KYBeF6 (P21/m); r²SCAN; density 3.54 g/cm³; signed distance to the hull of all other phases (positive above) -19 meV atom⁻¹; E_coh per atom 5.45 eV/atom
BaPb2Cl6 (P-31m); r²SCAN; density 4.03 g/cm³; signed distance to the hull of all other phases (positive above) 64 meV atom⁻¹; E_coh per atom 3.57 eV/atom
Ti6SiC4 (Cmcm); r²SCAN; density 4.66 g/cm³; signed distance to the hull of all other phases (positive above) 3 meV atom⁻¹; E_coh per atom 6.70 eV/atom; total density of states (TDOS) at EF 0.30 per eV per atom
orthorhombic barium disilicide; r²SCAN; density 3.64 g/cm³; signed distance to the hull of all other phases (positive above) -31 meV atom⁻¹; E_coh per atom 4.25 eV/atom; vs experiment: density 3.68 g/cm³ (orthorhombic BaSi2 type)
Y3CuSiS7 (P63); r²SCAN; density 4.01 g/cm³; signed distance to the hull of all other phases (positive above) -30 meV atom⁻¹; E_coh per atom 5.23 eV/atom; vs experiment: density 4.069 g/cm³ (hexagonal, X-ray density)
Sc5Te4 (I4/m), spin-restricted; r²SCAN; density 4.96 g/cm³; E_coh per atom 4.39 eV/atom; total density of states (TDOS) at EF 1.157 per eV per atom
TaSe2 (P-6m2); vdW-DF3-opt2; density 8.66 g/cm³; signed distance to the hull of all other phases (positive above) -55 meV atom⁻¹; total density of states (TDOS) at EF 0.87 per eV per atom; vs experiment: density 8.665 g/cm³ (4Ha)
MgBeTe2 (I-42d); r2SCAN+rVV10; density 4.35 g/cm³; signed distance to the hull of all other phases (positive above) 37 meV atom⁻¹; E_coh per atom 3.37 eV/atom